DFT results

- HfSc$_2$N [P6$_3$/mmc]: DFT (r2SCAN) volume per atom 17.3 Å3/atom